{"formula": "PuIr3B2", "sg": "P6/mmm", "xc": "r²SCAN", "quadrupole coupling size (B) [MHz]": 0.202, "highest NQR line (B) [MHz]": 0.101}
{"formula": "Ba2IrO4", "sg": "P4/mmm", "xc": "r²SCAN", "quadrupole coupling size (Ir) [MHz]": 997, "highest NQR line (Ir) [MHz]": 499}
{"formula": "tetragonal GePd₂Sr₅", "sg": "I4/mcm", "xc": "r²SCAN", "quadrupole coupling size (Ge) [MHz]": 7.20, "highest NQR line (Ge) [MHz]": 1.20}
{"formula": "tetragonal HfMgPt₆", "sg": "P4/mmm", "xc": "r²SCAN", "quadrupole coupling size (Hf) [MHz]": 174, "highest NQR line (Hf) [MHz]": 37.3}
{"formula": "triclinic BaGa₃Ir", "sg": "P-1", "xc": "r²SCAN", "quadrupole coupling size (Ir) [MHz]": 320, "highest NQR line (Ir) [MHz]": 162}
{"formula": "monoclinic Ca₈Ga₂Ge", "sg": "C2/m", "xc": "r²SCAN", "quadrupole coupling size (Ge) [MHz]": 19.8, "highest NQR line (Ge) [MHz]": 3.24}
{"formula": "tetragonal Au₂PdZn", "sg": "P4/mmm", "xc": "r²SCAN", "quadrupole coupling size (Au) [MHz]": 180, "highest NQR line (Au) [MHz]": 94.1}
{"formula": "rhombohedral Hf₄Ir₂Mn", "sg": "R-3m", "xc": "r²SCAN", "quadrupole coupling size (Ir) [MHz]": 13.3, "highest NQR line (Ir) [MHz]": 6.65}
{"formula": "monoclinic AuHfPd", "sg": "C2/m", "xc": "r²SCAN", "quadrupole coupling size (Au) [MHz]": 246, "highest NQR line (Au) [MHz]": 124}
{"formula": "orthorhombic AuSc", "sg": "Pnma", "xc": "r²SCAN", "quadrupole coupling size (Au) [MHz]": 290, "highest NQR line (Au) [MHz]": 155}
{"formula": "trigonal Ba₃IrMgO₉Ru", "sg": "P-3m1", "xc": "r²SCAN", "quadrupole coupling size (Ir) [MHz]": 271, "highest NQR line (Ir) [MHz]": 137}
{"formula": "ZrIrGa", "sg": "Pnma", "xc": "r²SCAN", "quadrupole coupling size (Ir) [MHz]": 478, "highest NQR line (Ir) [MHz]": 256}
{"formula": "hexagonal AuBa₂Bi₂Pd", "sg": "P-6m2", "xc": "r2SCAN+rVV10", "quadrupole coupling size (Pd) [MHz]": 49.7, "highest NQR line (Pd) [MHz]": 14.9, "field gradient Vzz (Au) [×10²¹ V/m²]": 27.6, "field gradient's asymmetry (Au)": 0.00, "quadrupole coupling size (Au) [MHz]": 365, "highest NQR line (Au) [MHz]": 182}
{"formula": "La2Co3IrP4", "sg": "P-4m2", "xc": "r²SCAN", "quadrupole coupling size (Ir) [MHz]": 73.7, "highest NQR line (Ir) [MHz]": 36.8}
{"formula": "Sr2PtAuN", "sg": "P4/mmm", "xc": "r²SCAN", "quadrupole coupling size (Au) [MHz]": 132, "highest NQR line (Au) [MHz]": 65.9, "field gradient Vzz (N) [×10²¹ V/m²]": 0.06, "quadrupole coupling size (N) [MHz]": 0.031, "highest NQR line (N) [MHz]": 0.024}